rhombohedral Sc2Se3 [#167]; r2SCAN+rVV10; ρ: 4.52 g cm⁻³; cohesive energy of the solid: 5.24 eV atom⁻¹; vs lab value: Sc2Se3 (Fddd): cohesive energy = 4.91 eV per atom (heats of formation); Sc2Se3 (Sc2S3 type, orthorhombic, Fddd): density = 4.55 g/cm³ (298 K)
orthorhombic CoCr2Sc [#51]; r2SCAN; ρ: 6.04 g cm⁻³; energy above the convex hull of competing phases: 34 meV atom⁻¹; cohesive energy of the solid: 4.05 eV atom⁻¹; DOS at the Fermi level: 0.23 per eV per atom
CuMg3SbF5 [Pmn21]; r2SCAN+rVV10; ρ: 4.53 g cm⁻³; cohesive energy of the solid: 4.57 eV atom⁻¹; DOS at the Fermi level: 0.044 per eV per atom
tetragonal Co4BaN2 [#119]; r2SCAN; ρ: 5.21 g cm⁻³; energy above the convex hull of competing phases: 306 meV atom⁻¹; cohesive energy of the solid: 4.35 eV atom⁻¹
beta-NbO5P [#62]; r2SCAN; ρ: 3.31 g cm⁻³; energy above the convex hull of competing phases: -37 meV atom⁻¹; cohesive energy of the solid: 6.10 eV atom⁻¹
SrCaMoO5 [P21/c]; r2SCAN; ρ: 4.49 g cm⁻³; energy above the convex hull of competing phases: 71 meV atom⁻¹; cohesive energy of the solid: 5.78 eV atom⁻¹
rhombohedral Cu3Sr [#166]; r2SCAN; ρ: 5.85 g cm⁻³; cohesive energy of the solid: 3.43 eV atom⁻¹; DOS at the Fermi level: 0.348 per eV per atom
monoclinic RuCu2O5 [#15]; r2SCAN; ρ: 6.54 g cm⁻³; energy above the convex hull of competing phases: 51 meV atom⁻¹; cohesive energy of the solid: 4.34 eV atom⁻¹; DOS at the Fermi level: 0.26 per eV per atom
hexagonal MoTaHfSe6 [#176]; r2SCAN+rVV10; ρ: 7.52 g cm⁻³; energy above the convex hull of competing phases: 129 meV atom⁻¹; cohesive energy of the solid: 5.09 eV atom⁻¹
monoclinic ScSb3Te6 [#14]; r2SCAN+rVV10; ρ: 6.02 g cm⁻³; energy above the convex hull of competing phases: -1 meV atom⁻¹; cohesive energy of the solid: 3.22 eV atom⁻¹
tetragonal CoCa4N4 [#87]; r2SCAN; ρ: 3.44 g cm⁻³; energy above the convex hull of competing phases: 186 meV atom⁻¹; cohesive energy of the solid: 4.25 eV atom⁻¹
FeScO3 [P63/mmc]; r2SCAN+U; ρ: 4.38 g cm⁻³; energy above the convex hull of competing phases: 33 meV atom⁻¹
monoclinic VSc2Te5 [#15]; r2SCAN+rVV10; ρ: 5.67 g cm⁻³; energy above the convex hull of competing phases: 124 meV atom⁻¹; cohesive energy of the solid: 4.22 eV atom⁻¹
tetragonal ZnCuMnP2 [#137]; r2SCAN+rVV10; ρ: 4.89 g cm⁻³; energy above the convex hull of competing phases: 116 meV atom⁻¹; cohesive energy of the solid: 3.52 eV atom⁻¹; DOS at the Fermi level: 0.28 per eV per atom
GeAs2Se5 [P4/mmm]; r2SCAN+rVV10; ρ: 5.95 g cm⁻³; energy above the convex hull of competing phases: 290 meV atom⁻¹; cohesive energy of the solid: 2.87 eV atom⁻¹; DOS at the Fermi level: 0.49 per eV per atom
orthorhombic Zr3N [#62]; r2SCAN; ρ: 6.53 g cm⁻³; energy above the convex hull of competing phases: 29 meV atom⁻¹; cohesive energy of the solid: 6.48 eV atom⁻¹; DOS at the Fermi level: 0.71 per eV per atom
monoclinic Al3O5H [#9]; r2SCAN; ρ: 3.74 g cm⁻³; energy above the convex hull of competing phases: 38 meV atom⁻¹; cohesive energy of the solid: 5.94 eV atom⁻¹
beta-Mg2SiO4; r2SCAN; ρ: 3.47 g cm⁻³; energy above the convex hull of competing phases: 38 meV atom⁻¹; cohesive energy of the solid: 5.82 eV atom⁻¹; vs lab value: density = 3.47 g/cm³ (wadsleyite, up to 3 wt% possible)
AuGaSiO5 [Pmma]; r2SCAN; ρ: 5.91 g cm⁻³; energy above the convex hull of competing phases: 157 meV atom⁻¹; cohesive energy of the solid: 4.82 eV atom⁻¹
tetragonal PdLi22Te12 [#115]; r2SCAN; ρ: 3.64 g cm⁻³; energy above the convex hull of competing phases: 38 meV atom⁻¹; cohesive energy of the solid: 3.00 eV atom⁻¹; DOS at the Fermi level: 0.08 per eV per atom
trigonal Sn4Hf3Ni4Ac4F8 [#156]; HSE06; ρ: 8.95 g cm⁻³; energy above the convex hull of competing phases: 69 meV atom⁻¹
triclinic RuO7N2 [#2]; r2SCAN+rVV10; ρ: 3.08 g cm⁻³; energy above the convex hull of competing phases: 153 meV atom⁻¹; cohesive energy of the solid: 3.99 eV atom⁻¹
orthorhombic La2Ge2VN5 [#36], NM calculation; r2SCAN; ρ: 5.29 g cm⁻³; cohesive energy of the solid: 5.35 eV atom⁻¹; DOS at the Fermi level: 0.055 per eV per atom
triclinic CuW [#2]; r2SCAN; ρ: 14.85 g cm⁻³; energy above the convex hull of competing phases: 61 meV atom⁻¹; cohesive energy of the solid: 5.87 eV atom⁻¹; DOS at the Fermi level: 0.37 per eV per atom
ZnCoF6 [Fm-3m]; r2SCAN; ρ: 3.49 g cm⁻³; cohesive energy of the solid: 3.52 eV atom⁻¹
tetragonal YLaH4 [#141]; r2SCAN; ρ: 4.79 g cm⁻³; energy above the convex hull of competing phases: 18 meV atom⁻¹; cohesive energy of the solid: 3.65 eV atom⁻¹; DOS at the Fermi level: 0.27 per eV per atom
La4Y4Sc7AlO24 [P1]; r2SCAN; ρ: 5.43 g cm⁻³; energy above the convex hull of competing phases: 31 meV atom⁻¹; cohesive energy of the solid: 7.09 eV atom⁻¹
tetragonal AuCuAgRb4F11 [#131]; r2SCAN+U; ρ: 4.73 g cm⁻³; energy above the convex hull of competing phases: 51 meV atom⁻¹
CsFe3W2O11 [P321]; r2SCAN+U; ρ: 5.01 g cm⁻³; energy above the convex hull of competing phases: 161 meV atom⁻¹
orthorhombic AlLaSiS5 [#69]; r2SCAN+rVV10; ρ: 2.60 g cm⁻³; energy above the convex hull of competing phases: 108 meV atom⁻¹; cohesive energy of the solid: 4.92 eV atom⁻¹
cubic CrY [#221], NM calculation; r2SCAN; ρ: 5.86 g cm⁻³; cohesive energy of the solid: 2.63 eV atom⁻¹; DOS at the Fermi level: 3.687 per eV per atom
monoclinic YSm2LiTe5 [#15]; r2SCAN; ρ: 5.68 g cm⁻³; energy above the convex hull of competing phases: 0 meV atom⁻¹